Computed values

Crystal  Space group  Functional  Mean La Bader volume [Å^3]  Mean Y Bader volume [Å^3]  Mean Pd Bader volume [Å^3]  Mean Ga Bader volume [Å^3]
LaYPdGa  Amm2  r2SCAN  24.7  18.5  29.9  27.5